Calculated properties

Crystal	System	Method	Remark	Result
Ru(dmbd)(CO)3 adsorbed on Ru(0001) precovered with 7.5 CO per nm²	1.59 nm² cell, dmbd: 2,3-dimethylbutadiene	optB88-vdW//rev-vdW-DF2	the same calculation in rev-vdW-DF2 missed its lab check on clean surfaces	surface binding energy of the adsorbate, E_b (negative if bound) -3.10 eV
SiH4 adsorbed on Si-terminated tetragonal MoSi2(112) precovered with 9.7 CO per nm²	1.24 nm² cell	r2SCAN+rVV10//rev-vdW-DF2	the same calculation in rev-vdW-DF2 missed its lab check on clean surfaces; the surface itself rearranges; an adsorbed state may be short-lived; the layer has a lower arrangement that the search missed; may include a further rebuilding of the surface	surface binding energy of the adsorbate, E_b (negative if bound) -0.35 eV; shift in adsorption energy vs. the clean surface (positive if weaker) -0.13 eV
Si2H6 adsorbate on Si-terminated CoSi2(111) bearing 9.9 Cl atoms nm⁻²	supercell area of 1.12 nm²	rev-vdW-DF2	this method missed its lab check on clean surfaces; the surface itself rearranges; the layer has a lower arrangement that the search missed; may include a further rebuilding of the surface	surface binding energy of the adsorbate, E_b (negative if bound) -0.27 eV; shift in adsorption energy vs. the clean surface (positive if weaker) 0.07 eV
atomic N adsorbed on hydroxylated monoclinic ZrO2(-111), with 2.3 terminal OH, 2.3 bridging OH and 2.3 H2O per nm²	coverage 0.75 per nm²	rev-vdW-DF2//r2SCAN+rVV10	not checked against measurements; at best metastable, as a reacted form is lower in r2SCAN+rVV10; a bond of the surface opens	adsorption energy, negative when adsorption is favourable -1.90 eV; adsorption energy with respect to 1/2 N2(g) 3.25 eV
GaMe3 adsorbed on Ge(111), with one H on each top Ge atom	adsorbed as the whole molecule, 0.80 per square nanometre	r2SCAN+rVV10	not checked against measurements	adsorption energy, negative when adsorption is favourable -0.41 eV
ScCl3 adsorbed on the CH3-precovered (8.6 nm⁻²), Al/Sc-terminated Al3Sc(111) surface	supercell area of 1.16 nm²	r2SCAN+rVV10//rev-vdW-DF2	the same calculation in rev-vdW-DF2 missed its lab check on clean surfaces; the layer rearranges into a higher form than its reference, and a lower one may exist	surface binding energy of the adsorbate, E_b (negative if bound) -1.42 eV
Mo(N(CH3)2)4 adsorbed on Mo(110) precovered with 5.7 CH3 per nm²	supercell area of 1.75 nm²	optB88-vdW//rev-vdW-DF2	the same calculation in rev-vdW-DF2 missed its lab check on clean surfaces	surface binding energy of the adsorbate, E_b (negative if bound) -0.90 eV
ZnEt2 adsorbed on Pt(111), with a quarter layer of O in fcc hollows (2×2)	adsorbed as the whole molecule, 0.94 per square nanometre	r2SCAN+rVV10	not checked against measurements; at best metastable, as a reacted form is lower in r2SCAN+rVV10	adsorption energy, negative when adsorption is favourable -1.18 eV
hexafluorobutadiene adsorbed on fluorinated bixbyite Y2O3(111), with 3.1 bridging F per nm²	adsorbed as the whole molecule, 0.52 per square nanometre	RPBE-D3//r2SCAN+rVV10	not checked against measurements; at best metastable, as a reacted form is lower in r2SCAN+rVV10	adsorption energy, negative when adsorption is favourable -1.40 eV
SiCl4/NiSi(111) (Ni/Si termination, acac precoverage 1.9 × 10¹⁴ cm⁻²)	1.54 nm² cell, acac: acetylacetonate	rev-vdW-DF2	this method missed its lab check on clean surfaces	surface binding energy of the adsorbate, E_b (negative if bound) -0.51 eV
atomic F adsorbed on Al/Rh-terminated RhAl(110) precovered with 5.9 Al(CH3) per nm²	1.01 nm² cell	RPBE//rev-vdW-DF2	the same calculation in rev-vdW-DF2 missed its lab check on clean surfaces; the surface itself rearranges	surface binding energy of the adsorbate, E_b (negative if bound) -4.65 eV; shift in adsorption energy vs. the clean surface (positive if weaker) -0.35 eV
CoCp2 adsorbed on a free monolayer of WSe2	adsorbed as the whole molecule, 0.66 per square nanometre	r2SCAN+rVV10	not checked against measurements; the gap nearly closes, so it's sensitive to the cell and method	adsorption energy, negative when adsorption is favourable -0.50 eV
RuO4 on Ru/Si-terminated RuSi(110) (CsCl type) with 12.3 H/nm² precoverage	supercell area of 0.97 nm²	r2SCAN+rVV10//rev-vdW-DF2	the same calculation in rev-vdW-DF2 missed its lab check on clean surfaces; the surface itself rearranges; the layer rearranges into a higher form than its reference, and a lower one may exist; an adsorbed state may be short-lived	surface binding energy of the adsorbate, E_b (negative if bound) -5.49 eV; shift in adsorption energy vs. the clean surface (positive if weaker) -0.05 eV
aniline adsorbed on bare amorphous Al2O3	coverage 0.90 per nm², intact	HSE06-D3//r2SCAN+rVV10	not checked against measurements; one small patch, and a learned potential made the glass	adsorption energy, negative when adsorption is favourable -1.87 eV
Al(N(CH3)2)3 adsorbed on Al-terminated θ-CuAl2(001) precovered with 6.6 I per nm²	supercell area of 1.83 nm²	RPBE//rev-vdW-DF2	the same calculation in rev-vdW-DF2 missed its lab check on clean surfaces	surface binding energy of the adsorbate, E_b (negative if bound) 0.41 eV
H2 adsorbed on the N(CH3)2-precovered (4.3 nm⁻²), Al/Ni-terminated NiAl(110) surface	supercell area of 0.94 nm²	RPBE//rev-vdW-DF2	the same calculation in rev-vdW-DF2 missed its lab check on clean surfaces	surface binding energy of the adsorbate, E_b (negative if bound) 0.02 eV; shift in adsorption energy vs. the clean surface (positive if weaker) 0.01 eV
N2O on rutile-phase SnO2(110) bearing 4.7 singly coordinated OH and 4.7 bridging OH per nm²	adsorbed as the whole molecule, 0.78 per square nanometre	RPBE-D3//r2SCAN+rVV10	not checked against measurements; depends on the slab's thickness	adsorption energy, negative when adsorption is favourable -0.22 eV
ZrCl4 on GaN(10-10) with full OH coverage of the top Ga atoms and full H coverage of the top N atoms (one per atom)	adsorbed as the whole molecule, 1.01 per square nanometre	r2SCAN+rVV10	not checked against measurements	adsorption energy, negative when adsorption is favourable -2.49 eV
CF2 on clean Si(111)-(2×2) with adatoms and rest atoms	adsorbed as the whole molecule, 0.65 per square nanometre	rev-vdW-DF2//r2SCAN+rVV10	the same calculation in r2SCAN+rVV10 missed its lab check; the gap nearly closes, so it's sensitive to the cell and method; at best metastable, as a reacted form is lower in r2SCAN+rVV10	adsorption energy, negative when adsorption is favourable -1.61 eV
N2 adsorbed on amorphous HfO2 (F: 6.7 nm⁻²)	adsorbed as the whole molecule, 0.84 per square nanometre	ωB97M-V//r2SCAN+rVV10	not checked against measurements; one small patch, and a learned potential made the glass; the surface is metastable, as it has a lower form	adsorption energy, negative when adsorption is favourable -0.38 eV
AlI adsorbate on the IrAl(110) slab with mixed Al–Ir termination and a pre-existing Cl adlayer of 7.8 atoms/nm²	supercell area of 1.02 nm²	rev-vdW-DF2	this method missed its lab check on clean surfaces; the layer rearranges into a higher form than its reference, and a lower one may exist	surface binding energy of the adsorbate, E_b (negative if bound) -3.15 eV; shift in adsorption energy vs. the clean surface (positive if weaker) 0.24 eV
RhF6 on Rh(111) with 6.0 preadsorbed NH per nm²	supercell area of 1.01 nm²	optB88-vdW//rev-vdW-DF2	the same calculation in rev-vdW-DF2 missed its lab check on clean surfaces; the layer rearranges into a higher form than its reference, and a lower one may exist	surface binding energy of the adsorbate, E_b (negative if bound) -5.07 eV; shift in adsorption energy vs. the clean surface (positive if weaker) -0.77 eV
Si2H6 adsorbate on delta-Ni2Si(100) indexed with b < a < c, Ni termination, precovered with CO at 5.7 nm⁻²	supercell area of 1.05 nm²	RPBE//rev-vdW-DF2	the same calculation in rev-vdW-DF2 missed its lab check on clean surfaces; an adsorbate has partly split; it may split as it lands	surface binding energy of the adsorbate, E_b (negative if bound) -0.09 eV; shift in adsorption energy vs. the clean surface (positive if weaker) 1.97 eV
atomic F adsorbed on Si-terminated NbSi2(10-12) precovered with 16.3 F per nm²	supercell area of 1.53 nm²	RPBE//rev-vdW-DF2	the same calculation in rev-vdW-DF2 missed its lab check on clean surfaces; the surface itself rearranges; the layer rearranges into a higher form than its reference, and a lower one may exist; the layer has a lower arrangement that the search missed; may include a further rebuilding of the surface	surface binding energy of the adsorbate, E_b (negative if bound) -4.11 eV; shift in adsorption energy vs. the clean surface (positive if weaker) 0.53 eV